DFT results

With ωB97M(2) with measured sublimation enthalpies and rev-vdW-DF2's formation energy of the solid, we obtain for the reaction Co(tmeda)Cl2(g) + 3 SiH4(g) → CoSi2(s) + tmeda(g) + SiCl2(g) + 6 H2(g) (tmeda: tetramethylethylenediamine) (remark: the same calculation in ωB97M-V missed its lab check) a ΔH_rxn(298 K) of -0.26 eV.
With r2SCAN, we obtain for B on Si's site next to interstitial F in diamond cubic Si (Fd-3m) (charge 0, C1 but nearly Cs symmetry, local vibrational mode: the 3rd highest of 4) a harmonic vibrational frequency of 606 1/cm, an ω_harm (64-site cell, 1 k-point) of 605 1/cm and a harmonic LVM frequency for ¹⁰B instead of ¹¹B at the defect B site of 630 1/cm.
Calculations on Al_i in amorphous Ta₃₆Si₁₄N₅₀ (initial guess: largest voids, structure relaxed, mean across sites) with r2SCAN (remark: a learned potential made the glass) yield a Bader charge of Al at the saddle point of the lowest-barrier hop of 2.47 e, a volume of the Bader basin of Al at the easiest hop's saddle of 4.0 Å³, a magnetic moment of Al at the saddle point of the lowest-barrier hop of 0.0 Bohr magnetons and a closest-atom distance from Al at the transition state of the lowest-barrier diffusion hop of 1.85 angstrom.
With rev-vdW-DF2, we obtain for the band of the Si-O stretch of OH bonded to Si (mixed with the bend of OH bonded to Si; motion of the slab's own bonds; 3 modes per cell) at the reacting site before the step O-H* + SiMe2(NMe2)2 → O-SiMe(NMe2)2* + CH4 on α-cristobalite SiO₂(101) surface with 4.9 single silanol groups per nm² (1.6 nm² surface cell) an average bond length for the stretching mode of 1.644 angstrom.